When Cu substituting for Co at the Σ9 (221)[11̄0] symmetric tilt grain boundary of fluorite CoSi₂ (solute coverage 0.79 atoms/nm²) is calculated with r²SCAN, the nearest-neighbour Cu–Si spacing (minimum) is 2.22 angstrom, the nearest-neighbour Cu–Co spacing (minimum) is 2.72 angstrom, the QTAIM (Bader) atomic charge of the Cu solute is -0.82 e and the GB expansion along the plane normal, referenced to the clean GB is 0.01 angstrom.